DFT results

formula	symmetry	system	theory	result
Ga2IrMgBa	P4/mmm, #123	193Ir Mössbauer spectrum	DFT (r2SCAN)	isomer shift (IS) at the Ir site relative to Ir metal 0.37 mm/s
Ga2Ir2Y	I4/mmm, #139	193Ir Mössbauer spectrum	DFT (r2SCAN)	isomer shift (IS) at the Ir site relative to Ir metal 1.25 mm/s
IrVTi2	P42/mmc, #131	193Ir Mössbauer spectrum	DFT (r2SCAN)	isomer shift (IS) at the Ir site relative to Ir metal 2.16 mm/s
Zn2Ir2Ti3	Cmmm, #65	193Ir Mössbauer spectrum	DFT (r2SCAN)	isomer shift (IS) at the Ir site relative to Ir metal 1.13 mm/s
IrBa2O6	P63mc, #186	193Ir Mössbauer spectrum	DFT (r2SCAN)	isomer shift (IS) at the Ir site relative to Ir metal 2.51 mm/s
NbIr4Zn3	P4/mmm	193Ir Mössbauer spectrum	DFT (r2SCAN)	isomer shift (IS) at the Ir site relative to Ir metal -0.53 mm/s
ScRhIrSi2	I-4m2	193Ir Mössbauer spectrum	DFT (r2SCAN)	isomer shift (IS) at the Ir site relative to Ir metal 0.12 mm/s
AlIrRhTa	I-4m2, #119	193Ir Mössbauer spectrum	DFT (r2SCAN)	isomer shift (IS) at the Ir site relative to Ir metal 0.59 mm/s
Ir3Co3Cr2	P-6m2, #187	193Ir Mössbauer spectrum	DFT (r2SCAN)	isomer shift (IS) at the Ir site relative to Ir metal 1.12 mm/s
ZnIr2Zr	P4/mmm, #123	193Ir Mössbauer spectrum	DFT (r2SCAN)	isomer shift (IS) at the Ir site relative to Ir metal 0.24 mm/s
IrAlLi4O6	C2, #5	193Ir Mössbauer spectrum	DFT (r2SCAN)	isomer shift (IS) at the Ir site relative to Ir metal -0.03 mm/s
PtIrTiMg	I-4m2, #119	193Ir Mössbauer spectrum	DFT (r2SCAN)	isomer shift (IS) at the Ir site relative to Ir metal 0.72 mm/s
Au2PtIrLa4	P2/m, #10	193Ir Mössbauer spectrum	DFT (r2SCAN)	isomer shift (IS) at the Ir site relative to Ir metal 3.60 mm/s
In3Ir2Sr3	C2/m, #12	193Ir Mössbauer spectrum	DFT (r2SCAN)	isomer shift (IS) at the Ir site relative to Ir metal 0.96 mm/s
IrCrAgO6	P-31c, #163	193Ir Mössbauer spectrum	DFT (r2SCAN)	isomer shift (IS) at the Ir site relative to Ir metal 0.64 mm/s
IrRh3Ca2Sb4	P-4m2, #115	193Ir Mössbauer spectrum	DFT (r2SCAN)	isomer shift (IS) at the Ir site relative to Ir metal -0.96 mm/s
IrRuZrY	F-43m, #216	193Ir Mössbauer spectrum	DFT (r2SCAN)	isomer shift (IS) at the Ir site relative to Ir metal 1.42 mm/s; Ir quadrupole splitting 0.00 mm/s
IrNb5Ta6	Immm, #71	193Ir Mössbauer spectrum	DFT (r2SCAN)	isomer shift (IS) at the Ir site relative to Ir metal 1.15 mm/s
IrMn5	Amm2, #38	193Ir Mössbauer spectrum	DFT (r2SCAN)	isomer shift (IS) at the Ir site relative to Ir metal 0.94 mm/s
Mg4RuIrSi2	P-6m2	193Ir Mössbauer spectrum	DFT (r2SCAN)	isomer shift (IS) at the Ir site relative to Ir metal 0.81 mm/s
LaIrSn	Pnma	193Ir Mössbauer spectrum	DFT (r2SCAN)	isomer shift (IS) at the Ir site relative to Ir metal 0.51 mm/s
IrNiCrMo	Pmmm, #47	193Ir Mössbauer spectrum	DFT (r2SCAN)	isomer shift (IS) at the Ir site relative to Ir metal 1.54 mm/s
Zn2IrMgLa	Imm2, #44	193Ir Mössbauer spectrum	DFT (r2SCAN)	isomer shift (IS) at the Ir site relative to Ir metal 1.79 mm/s
In3CuIr2La3	P-62m, #189	193Ir Mössbauer spectrum	DFT (r2SCAN)	isomer shift (IS) at the Ir site relative to Ir metal 1.44 mm/s
ZnIr2V	P4/mmm, #123	193Ir Mössbauer spectrum	DFT (r2SCAN)	isomer shift (IS) at the Ir site relative to Ir metal 0.53 mm/s
IrCoFe4	C2/m, #12	193Ir Mössbauer spectrum	DFT (r2SCAN)	isomer shift (IS) at the Ir site relative to Ir metal 0.61 mm/s
IrBa3O6	P4/mnc, #128	193Ir Mössbauer spectrum	DFT (r2SCAN)	isomer shift (IS) at the Ir site relative to Ir metal 1.01 mm/s
Sr2IrSi2	C2/m	193Ir Mössbauer spectrum	DFT (r2SCAN)	isomer shift (IS) at the Ir site relative to Ir metal 0.36 mm/s
IrU3Rb2O12	R-3m, #166	193Ir Mössbauer spectrum	DFT (r2SCAN)	isomer shift (IS) at the Ir site relative to Ir metal -0.79 mm/s
IrRhHf2Ge2	Pmc21, #26	193Ir Mössbauer spectrum	DFT (r2SCAN)	isomer shift (IS) at the Ir site relative to Ir metal -0.12 mm/s
IrNi2La	R3m, #160	193Ir Mössbauer spectrum	DFT (r2SCAN)	isomer shift (IS) at the Ir site relative to Ir metal 2.10 mm/s
IrAg3Br7	Cm, #8	193Ir Mössbauer spectrum	r²SCAN+rVV10	isomer shift (IS) at the Ir site relative to Ir metal -1.66 mm/s